[r2SCAN] Mg3Zr3N (space group Fd-3m, No. 227): m(Zr) = 0.11 μB
[r2SCAN] LiCe2Ir4Si3 (space group P-4m2, No. 115): m(Ce) = 0.76 μB
[r²SCAN+U] InPuCl4 (space group C2/c, No. 15): m(Pu) = 4.70 μB
[r²SCAN+U] KFeGaF6 (space group C2/c, No. 15): m(Fe) = 3.50 μB
[r2SCAN] Pt3AuO6 (space group Cmmm, No. 65): m(Au) = 0.39 μB
[r2SCAN] Sr6NiIn2 (space group P21/c, No. 14): m(Ni) = -0.06 μB, m(In) = -0.09 μB
[r²SCAN+rVV10] C11H9CeN2O7 (space group P-1, No. 2): m(Ce) = 0.94 μB
[r²SCAN+U+rVV10] TlAuVCl6 (space group P1, No. 1): m(V) = 1.02 μB
[r²SCAN+rVV10] Cs2NpPuSe4 (space group P2/m, No. 10): m(Np) = 3.73 μB, m(Pu) = 4.87 μB
[r2SCAN] GdUIr2 (space group P21/m, No. 11): m(Gd) = 7.09 μB, m(U) = 1.64 μB
[r2SCAN] Mn3Co4As (space group I4/mmm): m(Co) = 1.19 μB
[r²SCAN+rVV10] Na2CeInSe4 (space group P2/m, No. 10): m(Ce) = 0.95 μB